Calculated properties

Calculations on the recoil ejection of H from the surface of Ru(0001), with a full layer of H in fcc hollows (kick along the outward normal to the H atom, which has 3 H-Ru bonds to the surface and is outermost, 1.01 nm² cell at 0 K) with DFT-r2SCAN yield a mean length of its H-Ru bonds to the surface (before the kick) of 1.87 Å, a QTAIM charge of the kicked H atom prior to the kick of -0.21 e and an average QTAIM charge of the Ru atoms directly bonded to it before the impulse of 0.18 e.